O-doped AlP (F-43m, 7.6×10²⁰ cm⁻³, 3.12% of P sites substituted), periodic array of neutral dopants, at the undoped r2SCAN lattice, site symmetry 3m, no spin-orbit coupling
functional: TASK on r²SCAN geometries
remark: not checked against measurements
fraction of the conduction band edge state on oxygen: 1.2 %
energy of the minority-spin conduction band edge relative to the majority-spin edge: -0.061 eV